{"formula": "tetragonal HfZrGeSiO8", "sg": "#82", "case": "-2.4% uniaxial strain along [001], other dimensions held", "xc": "PBEsol", "mean distance to the nearest neighbour [Å]": 1.780, "shortest distance from Zr to its first shell of neighbours [Å]": 2.104, "longest distance from Zr to its first shell of neighbours [Å]": 2.250}
{"formula": "NbTeSe", "case": "free-standing 2D crystal", "xc": "r2SCAN", "mean distance to the nearest neighbour [Å]": 2.668, "height between the outermost atoms [Å]": 3.829, "lattice constant a [Å]": 3.586, "lattice constant b [Å]": 6.200, "mean distance from the Nb site to its 6 nearest neighbours [Å]": 2.708}
{"formula": "orthorhombic CoAgCu2", "sg": "#25", "case": "+1.6% uniaxial strain along [001], other dimensions held", "xc": "PBEsol", "mean distance to the nearest neighbour [Å]": 2.534, "shortest distance from Co to its first shell of neighbours [Å]": 2.541, "longest distance from Co to its first shell of neighbours [Å]": 2.694}
{"formula": "trigonal SnSi3", "sg": "#156", "case": "on the lattice of GeSi3", "xc": "PBEsol", "mean distance to the nearest neighbour [Å]": 2.325, "mean distance from the Sn site to its 4 nearest neighbours [Å]": 2.452}
{"formula": "trigonal WMoS2Te2", "sg": "#156", "case": "+6.75% shear strain between [1-100] and [0001]", "xc": "PBE+D3(BJ)", "mean distance to the nearest neighbour [Å]": 2.541, "shortest distance from S to its first shell of neighbours [Å]": 2.418, "longest distance from S to its first shell of neighbours [Å]": 2.439}
{"formula": "HfTaSe4", "case": "free-standing 2D crystal, -1% biaxial strain in its plane", "xc": "PBE", "mean distance to the nearest neighbour [Å]": 2.624, "height between the outermost atoms [Å]": 3.293, "shortest distance from Se to its first shell of neighbours [Å]": 2.613, "longest distance from Se to its first shell of neighbours [Å]": 2.667}
{"formula": "HfVS2Se2", "case": "free-standing 2D crystal", "xc": "PBEsol", "mean distance to the nearest neighbour [Å]": 2.446, "height between the outermost atoms [Å]": 3.166, "lattice constant a [Å]": 3.443, "lattice constant b [Å]": 5.995, "mean distance from the Hf site to its 6 nearest neighbours [Å]": 2.540}
{"formula": "BiAsSe2Te", "case": "free-standing 2D crystal, on the lattice of BiSbSe2Te", "xc": "PBE", "mean distance to the nearest neighbour [Å]": 2.786, "height between the outermost atoms [Å]": 6.931, "mean distance from the As site to its 6 nearest neighbours [Å]": 2.896}